First-principles data

compound & symmetry & case & functional & mean density of states in a window of roughly ±0.4 eV centred on EF [states/eV per atom] \\
\hline
hexagonal Al5Mo & P6322 & In replacing Mo, sublattice concentration 1/8 & PBEsol & 0.294 \\
CaHf4S8 & R-3m & neutral S vacancy (3-fold site), 26-atom cell & HISS & 0.314 \\
trigonal Pt5S4Se5Te & P3m1 & neutral Pt vacancy (site 2 of 5), 45 atoms per supercell & HSE06+D3(BJ) & 0.216 \\
Y2Pt3CuGa4 & P-4m2 & neutral Y interstitial, 30-atom cell & HSE06 & 0.379 \\
monoclinic Nb11Ta & P2/m & - & HSE06 & 1.196 \\
tetragonal AgPd2Te4 & I41/amd & Cl replacing Te, sublattice concentration 1/16 & HISS & 0.367 \\
tetragonal RhTaZr2 & P4/mmm & Hf replacing Ta, sublattice concentration 1/8 & HSE06 & 0.664 \\
tetragonal ZrScP2 & P4/mmm & - & r2SCAN & 0.317 \\